{"compound": "Nb3HfO6", "space_group": "No. 148", "method": "DFT-r2SCAN", "formation energy [eV/atom]": -2.89}
{"compound": "SnNb2Ta", "space_group": "No. 63", "method": "DFT-r2SCAN", "formation energy [eV/atom]": -0.15}
{"compound": "Sn5Au6", "space_group": "No. 15", "method": "DFT-r2SCAN", "formation energy [eV/atom]": -0.06}
{"compound": "BeP2", "space_group": "No. 88", "method": "DFT-r2SCAN", "formation energy [eV/atom]": -0.40}
{"compound": "Mo8Ta3Sc9Ge4Si12", "space_group": "No. 6", "method": "DFT-r2SCAN", "formation energy [eV/atom]": -0.71}
{"compound": "ZnMgSb4", "space_group": "No. 22", "method": "DFT-r2SCAN", "formation energy [eV/atom]": -0.13}
{"compound": "NiMgO3", "space_group": "No. 148", "method": "DFT-r2SCAN", "formation energy [eV/atom]": -1.74}
{"compound": "ganomalite-type Pb3Ca2Si3O11", "method": "DFT-r2SCAN", "formation energy [eV/atom]": -2.64}
{"compound": "TlCsP2S6", "space_group": "No. 44", "method": "DFT-r2SCAN", "formation energy [eV/atom]": -0.63}
{"compound": "AlAuLi2Sb2", "space_group": "No. 122", "method": "DFT-HSE06", "formation energy [eV/atom]": -0.48}
{"compound": "Ga2PTe", "space_group": "No. 164", "method": "DFT-r2SCAN", "formation energy [eV/atom]": -0.43}
{"compound": "Ge4TeSe3", "space_group": "No. 160", "method": "r²SCAN+rVV10", "formation energy [eV/atom]": -0.13}
{"compound": "Sn2Na2Rb2Sb2BrCl", "space_group": "No. 160", "method": "DFT-r2SCAN", "formation energy [eV/atom]": -1.01}
{"compound": "Ti2LuLiO6", "space_group": "No. 62", "method": "DFT-r2SCAN", "formation energy [eV/atom]": -3.35}
{"compound": "LiNaTe", "space_group": "No. 129", "method": "DFT-HSE06", "formation energy [eV/atom]": -1.13}
{"compound": "Mn3SbN", "space_group": "No. 115", "method": "DFT-r2SCAN", "formation energy [eV/atom]": -0.36}
{"compound": "Bi6Ba5KO18", "space_group": "No. 143", "method": "DFT-r2SCAN", "formation energy [eV/atom]": -1.88}
{"compound": "Si2O", "space_group": "No. 194", "method": "r²SCAN+D4", "formation energy [eV/atom]": -1.12}
{"compound": "VMg3S4", "space_group": "No. 187", "method": "r²SCAN+rVV10", "formation energy [eV/atom]": -1.59}
{"compound": "TiLaN2", "space_group": "No. 129", "method": "r²SCAN+rVV10", "formation energy [eV/atom]": -1.75}
{"compound": "Sn2Ti5H8", "space_group": "No. 139", "method": "DFT-r2SCAN", "formation energy [eV/atom]": -0.42}
{"compound": "Sc2GaAl5", "space_group": "P4/mmm", "method": "r²SCAN+rVV10", "formation energy [eV/atom]": -0.49}
{"compound": "GeSbTe3", "space_group": "No. 148", "method": "DFT-HSE06", "formation energy [eV/atom]": -0.11}
{"compound": "Zr9S2", "space_group": "P21/c", "method": "DFT-r2SCAN", "formation energy [eV/atom]": -0.61}
{"compound": "AlNiSi", "space_group": "No. 129", "method": "DFT-r2SCAN", "formation energy [eV/atom]": -0.48}
{"compound": "LiK2AsO4", "space_group": "No. 14", "method": "DFT-PBEsol", "formation energy [eV/atom]": -1.82}
{"compound": "Cu5V2O8", "space_group": "P-1", "method": "r²SCANh", "formation energy [eV/atom]": -1.49}
{"compound": "Ag5Ca", "space_group": "No. 216", "method": "DFT-PBEsol", "formation energy [eV/atom]": -0.16}
{"compound": "SnCoMn", "space_group": "No. 63", "method": "DFT-r2SCAN", "formation energy [eV/atom]": -0.02}
{"compound": "Ti2HgCaO6", "space_group": "No. 94", "method": "DFT-r2SCAN", "formation energy [eV/atom]": -2.78}
{"compound": "SrCs2O2", "space_group": "No. 60", "method": "DFT-r2SCAN", "formation energy [eV/atom]": -1.77}
{"compound": "NbSc4N5", "space_group": "No. 87", "method": "DFT-r2SCAN", "formation energy [eV/atom]": -2.00}